DFT results

When thiospinel Ni2CoS4 [Fd-3m] is calculated with r2SCAN meta-GGA, the maximum atomic magnetic moment μ_max is 1.89 μ_B, the μ_0M_s is 0.08 T and the absolute spin polarisation at the Fermi level is 52 %.